Calculated properties

vdW-DF-C09 run on Ir3CuAl3 in R3m, -2.4% biaxial strain in the (10-10) plane finished: density of states within about 0.2 eV of the Fermi level = 0.601 states/eV per atom
GW (G0W0@r2SCAN) run on Sc6InBAl4N12 in Cm finished: calculated band gap = 3.02 eV